First-principles data

According to r2SCAN, BeMg2O3 (space group Imm2) has a V/N of 10.0 Å³/atom.
According to HSE06, CsLiS (space group R-3m) has a calculated minimum direct band gap of 1.880 eV.